Calculated properties

r2SCAN+rVV10 with HSE06 band edges predicts that interstitial Ta in 2H-MoS2 in P63/mmc (remark: a lower state may be missing; spin-orbit coupling matters here, and is left out; less sure for a partly filled d or f shell; a charge may not be stable) has a triple donor level (3+/2+) above E$_{v}$ of 0.25 eV and a triple donor level (3+/2+) below E$_{c}$ of 1.23 eV.

r2SCAN with spin–orbit coupling + Boltzmann transport with a constant mean free path gives CaPd2Al3 in P6/mmm (r2SCAN structure) (remark: the same calculation in r2SCAN missed its lab check; a component's sign depends on the scattering that is assumed) an ordinary low-field Hall coefficient R$_{H}$ for B ∥ a at 295 K (negative for electrons) of 2.30 ×10⁻¹⁰ m³/C, an ordinary Hall coefficient R$_{0}$ in the low-field limit (T = 295 K, H ∥ c, negative for electrons) of -7.90 ×10⁻¹⁰ m³/C and a direction-averaged initial slope dρ_H/dB of the ordinary Hall resistivity at 295 K (negative if electron-like) of -1.10 ×10⁻¹⁰ m³/C.

PBE0-D3(BJ) predicts that the gas-phase reaction TiCp(OMe)3 + H2O → TiCp(OH)(OMe)2 + MeOH has a magnitude of the imaginary frequency at the transition state of 777 1/cm, a d(O-H) of the breaking bond in the transition state of 1.189 angstrom, a d(Ti-O) of the breaking bond in the transition state of 2.091 angstrom, a r‡(O···H), forming of 1.203 angstrom and a r‡(Ti···O), forming of 2.140 angstrom.

transition-state theory on r2SCAN-D4//ωB97M-V with Lindemann falloff predicts that the gas-phase reaction BHBr2 → BBr + HBr (remark: the same calculation in ωB97M-V missed its lab check on main-group rates; the saddle lies below the separated products) has a log10 of the rate constant in s⁻¹ at 300 °C in 100 Pa of N$_{2}$ of -20.4.

DFT-r2SCAN predicts that a Zn atom (bonded to 4 O; 3.57 Å from the defect) at an O vacancy (charge 0; the missing O was bonded to 1 Ga and 3 Zn; nearest metals Ga at 1.6 Å, Zn at 1.8 Å, Zn at 1.8 Å, Zn at 3.1 Å and Ga at 3.4 Å) in amorphous InGaZnO$_{4}$ generated with a cooling rate of 3 K/ps (remark: not checked against measurements; a learned potential made the glass; with the core hole its sign may differ) has an initial-state Zn 1s binding energy relative to the average for zinc in the defect-free film of -0.03 eV and an initial-state Zn 1s core-level binding energy shift relative to the same atom in the defect-free structure of 0.01 eV.

DFT-r2SCAN gives interstitial Ru in amorphous MgSiO$_{3}$ (charge 0, mean over cells) (remark: not checked against measurements; a learned potential made the glass; a lower path may be missing) an energy barrier to migrate 10 Å from the most stable site of 1.83 eV.

a collision-limit estimate on ωB97M(2)//PBE0-D3(BJ) gives the gas-phase reaction Bi(iBu)Cl2 → BiCl2 + iBu (remark: not checked against measurements) a log10 of an upper bound on the high-pressure rate constant in s⁻¹ at 200 °C of -3.8, a log10 of an upper bound on the high-pressure rate constant in s⁻¹ at 300 °C of 0.4 and a log10 of an upper bound on the high-pressure rate constant in s⁻¹ at 400 °C of 3.3.

transition-state theory with Eckart tunneling on PW6B95-D3(BJ)//ωB97X-D3(BJ) gives the abstraction NiCl$_{2}$(g) + H(g) → NiCl(g) + HCl(g) (remark: not checked against measurements; in ωB97M-V at 300 °C it's limited by collisions, so only an upper bound; overstated, as the saddle lies below the reactants) a common logarithm of the high-pressure limiting rate coefficient in cm³ molecule⁻¹ s⁻¹ at 100 °C of -8.7, a common logarithm of the high-pressure limiting rate coefficient in cm³ molecule⁻¹ s⁻¹ at 200 °C of -8.6, a common logarithm of the high-pressure limiting rate coefficient in cm³ molecule⁻¹ s⁻¹ at 300 °C of -8.6 and a common logarithm of the high-pressure limiting rate coefficient in cm³ molecule⁻¹ s⁻¹ at 400 °C of -8.5.

HSE06 ΔSCF on r2SCAN+rVV10 geometries gives a C atom (in CF2; bonded to 2 F, and to O and Si of the surface) of reacted CF2 (inserted into a surface Si-O bond) on surface of dried amorphous SiO$_{2}$, with exposed Si atoms under strain and 1.4 free OH per square nanometre (coverage 0.69 per nm²) (remark: not checked against measurements; one small patch, and a learned potential made the glass; the surface is metastable, as it has a lower form; other products may be lower) a C 1s core-level shift with respect to C bound to 2 F atoms in gaseous CF$_{2}$ of -1.84 eV.

transition-state theory on optB88-vdW//r2SCAN+rVV10 predicts that the reaction HfCp(NMe2)3 → Hf(C5H5)(NMe2)2* + NMe2* (HfCp(NMe2)3 = (cyclopentadienyl)tris(dimethylamido)hafnium) on bare Cu(111) (0.88 nm² cell, gas at 10 Pa) (remark: r2SCAN+rVV10 missed its lab check on sticking probabilities; crowded by its periodic images; the product can fall back, so it assumes a further step that takes 1 s) has a log10 of the net turnover frequency in s⁻¹ at 150 °C, neglecting competing reactions of -6.1, a log10 of the net turnover frequency in s⁻¹ at 250 °C, neglecting competing reactions of -8.3, a log10 of the net turnover frequency in s⁻¹ at 350 °C, neglecting competing reactions of -9.7 and a log10 of the net turnover frequency in s⁻¹ at 450 °C, neglecting competing reactions of -10.7.

optB88-vdW//rev-vdW-DF2 predicts that W(cyclo[CCHCHCHCHCH])(C6H6) adsorbed on Si-terminated tetragonal WSi2(112) (remark: the same calculation in rev-vdW-DF2 missed its lab check) has a formation energy referenced to solid W and gas-phase CH$_{4}$ and H$_{2}$ of 12.25 eV.

harmonic transition-state theory on r2SCAN+rVV10//rev-vdW-DF2 gives the reaction Ru(cyclo[CCHCHCHCH])(Cp)* → Ru(Cp)* + cyclo[CCHCHCHCH]* on Ru(10-15) (remark: the same calculation in rev-vdW-DF2 missed its lab check on barriers) a log10(k$_{f}$/s⁻¹) at 200 °C of 5.1, a log10(k$_{f}$/s⁻¹) at 300 °C of 6.5, a log10(k$_{f}$/s⁻¹) at 400 °C of 7.4 and a base-10 logarithm of the per-site reverse rate constant in s⁻¹ at 300 °C and unit coverages of -3.5.

r2SCAN on r2SCAN+rVV10 geometries gives 2H-MoSe2 (P63/mmc) with Br on 6.25% of the Se sites (2.0×10²¹ cm⁻³) (bulk layered crystal, periodic array of neutral dopants, at the undoped r2SCAN+rVV10 lattice, no spin-orbit coupling) (remark: not checked against measurements) a ΔE$_{V}$ on doping (host-core aligned) of -0.058 eV, a spectral weight P$_{Km}$(k) of the valence band edge state of 97 %, a Br contribution to the valence band maximum of 0.4 %, a VB edge exchange splitting (minority spin minus majority spin) of 0.062 eV, a CBM energy of the doped crystal relative to the pristine CBM, after alignment at the host cores of -0.168 eV and a Bloch character retained by the conduction band edge of 78 %.

DFT-r2SCAN gives the C$_{i}$ defect in β-silicon nitride (net spin 1 μB at charge -3 and 0 μB at charge -4, in a metastable form at charge -3) (remark: one charge is never the lowest (negative U); the same atoms are lower as another defect; an unsure charge correction) a mass-weighted displacement ΔQ between charge states -3 and -4 of 1.41 amu^½ Å and a largest atom displacement on changing charge state, -3/-4 of 0.18 angstrom.

transition-state theory on r2SCAN+rVV10 (no better than guessing on published processes) gives the initial uptake of bis(2,4-dimethylpentadienyl)ruthenium with no inhibitor on pair of bare Ru(0001) and, as its reference, amorphous HfO$_{2}$ with 6.7 OH/nm² (precursor at 10 Pa) (remark: this method missed its lab check on sticking probabilities; first steps on ideal surfaces, not a film's selectivity; one patch of a glass that a learned potential made; the limits are for a further step that takes 1 s or no time; this approach missed its lab check on selectivity; uptake on HfO2 is rough; uptake on Ru(0001) may be too high) a lower limit of log10 r$_{uptake}$(Ru(0001)) − log10 r$_{uptake}$(HfO$_{2}$) at 150 °C of 0.0 and an upper end of the range of log10(rate on Ru(0001) / rate on HfO$_{2}$) for uptake at 150 °C of 6.5.

RPBE//r2SCAN+rVV10 predicts that the reaction Al(SCH3)3* → Al(SCH3)3(g) at the added Al atom (originally bonded to 5 F) on α-AlF$_{3}$(01$\bar{1}$2) plus one AlF$_{3}$ unit (1.92 nm² cell) (remark: not checked against measurements) has a desorption energy of the etching product of 1.47 eV.

B2GP-PLYP-D3(BJ)//ωB97X-D3(BJ) predicts that the gas-phase dissociative electron attachment e⁻ + GaMeCl2 → GaCl2 + CH3⁻ (remark: not checked against measurements) has a reaction threshold energy from thermochemistry at 0 K of 3.22 eV.

rev-vdW-DF2//r2SCAN+rVV10 gives the reaction SiMe3* → SiMe2* + Me* (further dissociation; following SiMe3(NMe2) → SiMe3* + NMe2*; the grafted Si is bonded to one Al of the surface) on clean aluminum (111) surface (1.10 nm² cell) (remark: not checked against measurements; the initial surface has a lower form) a reaction energy (ΔE$_{rxn}$) of 0.04 eV.

RPBE//rev-vdW-DF2 predicts that cleavage of hydrogen from surface-bound AlHI$_{2}$, with AlI$_{2}$ and H both staying adsorbed, on Al$_{3}$Ta(110) terminated by aluminum (remark: this method puts whole depositions too far uphill) has a reaction energy E$_{rxn}$, non-interacting separate adsorbates of 0.64 eV.

RPBE gives Si-site Cl at the (111) twin boundary in NiSi (MnP structure type) (one solute atom per 1.14 nm²) (remark: not checked against measurements) a segregation energy at the most stable site, relative to a substitutional site in bulk NiSi (negative = favorable segregation) of -0.60 eV.

CCSD(T)//ωB97X-D3(BJ) predicts that the gas-phase dissociative ionization e⁻ + SiMe3Cl → SiMe3 + Cl⁺ + 2 e⁻ (remark: not checked against measurements) has a reaction threshold energy from thermochemistry at 0 K of 17.94 eV.

ωB97M-V//ωB97X-D3(BJ) gives the gas-phase dissociative ionization e⁻ + IrI(CO) → Ir(CO) + I⁺ + 2 e⁻ (remark: not checked against measurements; includes a large, rough spin-orbit shift; a ground state's spin is unsure) a reaction threshold energy from thermochemistry at 0 K of 12.66 eV.

LAK on r2SCAN geometries predicts that an In atom (bonded to 6 O; 3.94 Å from the defect) at interstitial H (charge -1; as H on metal; nearest metals Ga at 1.6 Å, In at 2.1 Å, Ga at 2.9 Å, Ga at 3.3 Å and Ga at 3.7 Å) in amorphous multicomponent oxide with In, Ga and Zn cations in a mole ratio of 2:1:1 (remark: such values missed their lab check, which had only other elements; a learned potential made the glass; usually not the lowest form at this charge; includes a lasting rearrangement of the glass) has a C_Q(¹¹⁵In) of -295 MHz.

DFT (LDA) gives monoclinic (P21/c) ZrO2 with Ga on 6.25% of the cation sites and F on 3.12% of the anion sites (stress-free, one quasi-random Zr30Ga2O62F2 cell) a mean static dielectric constant at fixed strain of 19.0, a lowest principal static dielectric constant at constant strain of 15.8, a middle principal static relative permittivity at fixed strain of 20.1 and a largest principal static ε$_{r}$ at constant strain of 21.0.